Calculated properties

Formula	Space group	Case	Functional	Remark	Result
BaAg2GeSSe3	P1	+1% strain applied along the [100] axis	PET-OMat-S (machine-learned potential)	without LO-TO splitting	maximum zone-center phonon frequency (no LO-TO splitting) 338 cm^-1
Li2TiN2	P-3m1	-1.2% strain applied along the [1-100] axis	PBEsol	without LO-TO splitting	maximum zone-center phonon frequency (no LO-TO splitting) 694 cm^-1
GaAl2N2P	P3m1	-0.75% strain applied along the [11-20] axis	r²SCAN	-	unit-cell parameter a 3.354 Å; c 8.439 Å; theoretical density 3.709 g/cm³; average nearest-neighbor distance ⟨dNN⟩ 1.987 Å; shortest center-to-vertex distance in the Ga coordination polyhedron 1.963 Å; maximum first-shell bond length around gallium 2.030 Å
BeZnSnPbAs4	I-4	-	PBEsol	-	maximum phonon frequency at Γ (simulation cell) 520.9 cm^-1; formation energy referenced to the I-4 phases of BeZnSn2As4 and BeZnPb2As4 -2.435 meV atom⁻¹
Ru3Ge2	P-3m1	-	PET-MAD-S 1.6 (machine-learned potential)	-	single-crystal elastic constant C44 51.59 GPa; VRH Poisson's ratio 0.360; polycrystalline P-wave velocity 4.926 km/s; transverse sound velocity vt of the polycrystalline aggregate 2.303 km/s; Debye temperature derived from elastic moduli 312.8 K
cotunnite-type CaH2	Pnma	-	HSE06	-	calculated direct gap Eg,dir 4.923 eV
HfTi2Ga	Pmmm	-	rev-vdW-DF2	-	average volume per atom 17 Å³/atom
TaWVC3	R3	-	HSE12s	-	average volume per atom 10 Å³/atom
Hg2Mg2Se3Te	P-4m2	-	PBEsol	-	single-crystal elastic constant C33 50.67 GPa; single-crystal elastic constant C44 20.16 GPa; VRH Poisson's ratio 0.361; polycrystalline P-wave velocity 3.326 km/s; transverse sound velocity vt of the polycrystalline aggregate 1.549 km/s; Debye temperature derived from elastic moduli 169.5 K
Ru2Ni	P-3m1	-	HSE06	-	calculated electronic band gap 0.0 eV
Na2PbSnCl6	R3	-1% uniaxial strain along [0001]	PBEsol	without LO-TO splitting	maximum zone-center phonon frequency (no LO-TO splitting) 227 cm^-1
Co4HfTaSi4	Cmmm	-	MACE-MPA-0 (machine-learned potential)	without LO-TO splitting	maximum zone-center phonon frequency (no LO-TO splitting) 512 cm^-1
ZrV3C4	Pmmm	-	optB88-vdW	doubtful: it includes the strain energy of another functional's geometry	ΔHf -0.6 eV/atom
Cd3HgS2Te2	P3m1	+2% strain applied along the [0001] axis	PBEsol	-	E(ε) − E(0) 2.172 meV atom⁻¹; uniaxial normal stress (compression negative) 1.206 GPa
Ga3BP4	R3m	-1% strain applied along the [0001] axis	GW (G0W0 from HSE06)	-	calculated direct gap Eg,dir 1.800 eV
CuPdP	P4/nmm	-	PBEsol	-	out-of-plane (c-axis) ρλ product 11.38 10⁻¹⁶ Ω m²
W2MoSnC4	P3m1	-	PBEsol	-	ΔHf 0.5 eV/atom
ZrCu2Sn2	I4/mmm	-	PBEsol	-	bulk modulus K 107 GPa
MoN	R3m	keeping the TiN lattice	HSE06	-	electronic density of states near the Fermi level (within about 0.2 eV) 0.322 states/eV per atom; mean carrier speed at the Fermi energy 6.873 10⁵ m/s
LaSe2	Immm	+0.75% biaxial strain in the (010) plane	PBEsol	-	E(ε) − E(0) 0.822 meV atom⁻¹; average in-plane stress (tensile positive) 0.614 GPa
BaAuZn2Si	I4mm	-	r²SCAN	-	unit-cell parameter a 4.417 Å; c 10.96 Å; theoretical density 7.660 g/cm³; average nearest-neighbor distance ⟨dNN⟩ 2.745 Å
Ba2MgSeO6	Fm-3m	-	PET-OMat-S (machine-learned potential)	-	bulk modulus K 121 GPa
Ni5In	P-62m	-	PBEsol	without LO-TO splitting	maximum zone-center phonon frequency (no LO-TO splitting) 279 cm^-1
K3TlIn2I6	Cm	-	PBEsol	-	reciprocal of the direction-averaged inverse hole effective mass 1.229 m0; G_VRH 5.59 GPa; VRH Young's modulus 14.87 GPa; maximum phonon frequency at Γ (simulation cell) 111.9 cm^-1; formation energy referenced to the R3m phases of KTlI2 and KInI2 -0.009 meV atom⁻¹; VRH Poisson's ratio 0.330
Pt4Pd6LiCu	I4/mmm	-	PBEsol	-	electronic density of states near the Fermi level (within about 0.4 eV) 1.275 states/eV per atom
CsBeP	P4/nmm	-	r²SCAN	-	average electron effective mass 0.28 m0
Nb2Ga3Pd3	C222	-	r²SCAN	-	theoretical density 9.498 g/cm³; average nearest-neighbor distance ⟨dNN⟩ 2.769 Å; unit-cell parameter a 5.698 Å; b 7.772 Å; c 5.639 Å; avg. distance from Pd to its 12 NNs 2.804 Å
Sc2CrAuC	P4/mmm	at 4 GPa	r²SCAN	-	unit-cell parameter a 4.520 Å; c 3.830 Å; theoretical density 7.449 g/cm³; average nearest-neighbor distance ⟨dNN⟩ 2.262 Å; mean distance between the chromium site and the 2 closest atoms 1.915 Å
NbAu	Pmma	-	PBEsol+DMFT	-	maximum long-time d-shell magnetic moment in the paramagnetic phase 0.132 μB; largest equal-time local magnetic moment of any d shell 1.759 μB; mass enhancement m*/m 1.132
Mg2Hg3Se3Te2	R3m	biaxial ε∥ = +1.5%, (0001) plane	PBEsol+D3(BJ)	-	E(ε) − E(0) 3.177 meV atom⁻¹; average in-plane stress (tensile positive) 1.157 GPa
Ca2La4Hf2ON	I4/mmm	-	PBEsol	-	ΔHf -0.6 eV/atom
TiAuGa	F-43m	-	PBEsol on HSE06 bands+SOC	-	orientation-averaged electron mobility at 300 K 212.5 cm²/Vs; one-third of the trace of the hole mobility tensor at 300 K 34.30 cm²/Vs